First-principles data

ordered Zr₀.₅Ti₀.₅Si₂ (space group F222, no. 22); rSCAN; N(E) within ~0.2 eV of E_F: 0.334 states/eV per atom
TlNbSi₂ (space group P6₃mc, no. 186); PBE; N(E) within ~0.2 eV of E_F: 0.600 states/eV per atom
CuZnSSe (space group P3m1, no. 156), (101̄0) in-plane biaxial strain of -2%; PBE; N(E) within ~0.2 eV of E_F: 0.472 states/eV per atom; average Fermi velocity: 3.970 10⁵ m/s; E(ε) − E(0): 5.433 meV per atom; average in-plane normal stress (+ tensile, − compressive): -2.015 GPa
NbVP₂ (space group Imm2, no. 44); LDA (remark: doubtful); N(E) within ~0.2 eV of E_F: 0.243 states/eV per atom
hcp Hf (space group P6₃/mmc, no. 194), at p = 1.5 GPa; r2SCAN; N(E) within ~0.2 eV of E_F: 0.666 states/eV per atom; average Fermi velocity: 4.267 10⁵ m/s
TaVMoC₂ (space group R3m, no. 160), uniaxially strained by +1.5% along [11̄00]; r2SCAN; N(E) within ~0.2 eV of E_F: 0.625 states/eV per atom; E(ε) − E(0): 2.727 meV per atom; uniaxial stress σ (positive in tension): 5.136 GPa
NbWC₂ (space group Pmm2, no. 25); revTPSS; N(E) within ~0.2 eV of E_F: 0.615 states/eV per atom; average Fermi velocity: 3.705 10⁵ m/s
CoSe (space group P6₃/mmc, no. 194); LDA; N(E) within ~0.2 eV of E_F: 0.884 states/eV per atom; average Fermi velocity: 3.524 10⁵ m/s
Cu₅FBr₄ (space group I4/mmm, no. 139), at p = 9 GPa; rVV10; N(E) within ~0.2 eV of E_F: 0.082 states/eV per atom
ZrTa₂Si₆ (space group C222, no. 21), (010) in-plane biaxial strain of -2.4%, no out-of-plane cell relaxation; PBE; N(E) within ~0.2 eV of E_F: 0.213 states/eV per atom; E(ε) − E(0): 26.75 meV per atom; average in-plane normal stress (+ tensile, − compressive): -12.28 GPa
Mo₃Co₃SnGeSi₂ (space group Pm, no. 6); WC; N(E) within ~0.2 eV of E_F: 0.868 states/eV per atom
HgBr (space group Fm3̄m, no. 225); LDA; N(E) within ~0.2 eV of E_F: 0.528 states/eV per atom; average Fermi velocity: 6.958 10⁵ m/s; structural energy difference relative to the I4/mmm form: 245.5 meV per atom
rock-salt TaC (space group Fm-3m); PBEsol; N(E) within ~0.2 eV of E_F: 0.309 states/eV per atom; average Fermi velocity: 9.763 10⁵ m/s; G_Hill: 227.1 GPa; E_Hill: 558.9 GPa; C11: 771.2 GPa; C12: 132.5 GPa [measured: shear modulus 220 GPa (B1, 300 K), Young's modulus 560 GPa, C11 550 GPa (B1, single crystal, neutron data), C12 150 GPa (B1, single crystal, neutron data)]
TaRuNiAl (space group P4mm, no. 99); r2SCAN; N(E) within ~0.2 eV of E_F: 0.855 states/eV per atom; average Fermi velocity: 3.154 10⁵ m/s
LiSr₄Mg (space group I422, no. 97), (100) in-plane biaxial strain of +3%, no out-of-plane cell relaxation; optB88-vdW; N(E) within ~0.2 eV of E_F: 1.018 states/eV per atom
Co₂Mn (space group I4/mcm, no. 140); PBEsol; N(E) within ~0.2 eV of E_F: 1.064 states/eV per atom; spin polarization ratio near the Fermi energy: 8.25 %; maximum atom-resolved spin moment: 1.225 μ_B
CaNiGeH (space group P4/nmm, no. 129), (100) in-plane biaxial strain of -1%; LDA; N(E) within ~0.2 eV of E_F: 0.360 states/eV per atom
MoSiC2 (space group P-4m2); TPSS; N(E) within ~0.2 eV of E_F: 0.669 states/eV per atom; average Fermi velocity: 3.907 10⁵ m/s
NaTiS₂ (space group R3̄m, no. 166), with the lattice vectors of NaCrS₂; PBE; N(E) within ~0.2 eV of E_F: 0.553 states/eV per atom; average Fermi velocity: 2.782 10⁵ m/s; spin polarization ratio near the Fermi energy: 27.10 %; maximum atom-resolved spin moment: 0.456 μ_B
Heusler TiCo2Sn (space group Fm-3m); PBEsol (remark: doubtful); N(E) within ~0.2 eV of E_F: 0.422 states/eV per atom; spin polarization ratio near the Fermi energy: 35.22 %
CoPtGe2 (space group P21); LDA; N(E) within ~0.2 eV of E_F: 0.508 states/eV per atom; G_Hill: 30.87 GPa; E_Hill: 86.71 GPa; ν (Hill average): 0.404; longitudinal acoustic velocity (polycrystalline average): 4.044 km/s; S-wave velocity of the polycrystalline material: 1.621 km/s
SrSc2PbO6 (space group P4/mmm), at 9 GPa; PW91; N(E) within ~0.2 eV of E_F: 0.979 states/eV per atom
bcc W; PBEsol; N(E) within ~0.2 eV of E_F: 0.455 states/eV per atom; average Fermi velocity: 8.165 10⁵ m/s; G_Hill: 156.2 GPa; E_Hill: 404.0 GPa; C11: 545.5 GPa; C12: 215.8 GPa [measured: shear modulus 150 GPa (approximate), Young's modulus 411 GPa (isotropic), C11 501 GPa (bcc, single crystal, 298 K), C12 205 GPa (single crystal, 293 K)]
AuAg (space group Pm3̄m, no. 221); PBEsol; N(E) within ~0.2 eV of E_F: 0.296 states/eV per atom